Computed values

Within transition-state theory on PBEsol with r²SCAN+rVV10's prefactor, K_1 on Cu(100) (remark: the same calculation in r2SCAN+rVV10 missed its lab check on barriers; only a scale, as the barrier is under 3 kT) is found to have a rate per path of hopping in the easiest direction (25 °C) of 2.6e+11 s⁻¹, a rate per path of hopping in the easiest direction (100 °C) of 3.4e+11 s⁻¹, a rate per path of hopping in the easiest direction (250 °C) of 4.7e+11 s⁻¹ and a rate per path of hopping in the easiest direction (400 °C) of 5.6e+11 s⁻¹.